Calculated properties

ωB97M-V//ωB97X-D3(BJ) predicts that the gas-phase dissociation RhCp(vtms)⁺ → RhCp + SiMe3(vinyl)⁺ (vtms: vinyltrimethylsilane) (remark: not checked against measurements) has a dissociation energy at 0 K of 4.93 eV.